First-principles data

compound, symmetry, case, theory, remark, result
MgHgTe2, Pmn21, "In substituting for Hg, 1 in 8", DFT (PBEsol), -, energy of substitution 0.35 eV
Fe4Si5Ge3, C2, -, TPSSh, -, theoretical VBM–CBM gap 0.72 eV
V2Rh3, Immm, "(010) surface, 7.1 Å film", optB88-vdW, doubtful: it includes the strain energy of another functional's geometry, γ_surf 2.91 J/m²
CaNiAl, Pbcm, -, SevenNet-l3i5 (machine-learned potential), -, enthalpy of formation -0.42 eV/atom